Calculated properties

[transition-state theory on rev-vdW-DF2//r²SCAN+rVV10] SiOCH, modeled as methylated amorphous SiO₂ with 2.8 Si-CH₃ and 1.4 OH per nm², pinacolborane adsorbed, 1.45 nm² cell, gas at 10 Pa (remark: not checked against measurements; one patch of a glass that a learned potential made; the slab may have a lower form): log10 of the equilibrium fractional coverage by the intact molecule, ignoring reactions (250 °C) = -7.3
[r²SCAN on r²SCAN+rVV10 geometries] HfO₂(1̄11) (monoclinic, hydroxylated, 2.3 terminal OH nm⁻² + 2.3 bridging OH nm⁻²), C atom (bonded to 3 H and O; one of 3 alike) of intact adsorbed SiPh(OMe)3, coverage 0.76 per nm²: Bader charge of C (ground state) = 0.39 e, Bader charge of C (with the core hole, counting its charge) = -0.62 e, adsorbate's gain of Bader electrons with the core hole (which overstates the charge transfer) = 0.14, range of the initial-state C 1s shifts over the like atoms (highest less lowest) = 0.57 eV